First-principles data

Y₂Ca₃Sb₃O₁₄ in No. 12 by r2SCAN → magnetic moment per atom 0.05 μ_B/atom